HSE06 predicts that Ga on Zn's site next to a vacancy of Zn in InGaZnO4 (P2/m) (Ga and Zn ordered in rows, charge 0, spin 1/2, about Cs symmetry, nucleus: In with 6 O at 2.13 to 2.24 Å, 2.22 Å from the atom with the most spin, mean of 2 alike) (remark: this charge is never the stable one) has a NQCC of ¹¹⁵In of 188 MHz, a η_EFG of 0.62, a local spin population from Voronoi analysis of -0.006 electrons, a spin-up minus spin-down s occupation in the atom's PAW sphere of -0.007 electrons, a p-orbital spin population in the atom's PAW sphere of -0.006 electrons and an atomic d spin population ρ_d (PAW sphere) of 0.003 electrons. transition-state theory on ωB97M-V//r2SCAN+rVV10 gives the reaction O-[C3H9Si]* + Ta(NMe2)5 → O-Ta(NMe2)4* + [C3H9Si]NMe2 (Ta(NMe2)5 = pentakis(dimethylamido)tantalum) at a full inhibitor layer of (dimethylamino)trimethylsilane (bound by SiMe3(NMe2) + H* → SiC3H9* + C2H7N; 2.8 per nm²), less one molecule per cell, on amorphous SiO2 surface with an OH density of 4.1 nm⁻² (supercell area 1.45 nm², p_gas = 10 Pa) (remark: not checked against measurements; a higher saddle may lie on the way; one patch of a glass that a learned potential made; the slab has a lower form; with estimated vibrations) a log10 of the forward rate constant from the adsorbed state (s⁻¹) at 250 °C of -15.8.